Computed values

cubic Hg$_{3}$Na (space group No. 221) was studied in PBEsol (remark: doubtful), where its ⟨v$_{F}$⟩ equals 9.865 10⁵ m/s.
HgZnSeTe (space group R3m) (-1% uniaxial strain along [0001]) was studied in PBE, where its theoretical energy gap equals 0.00 eV.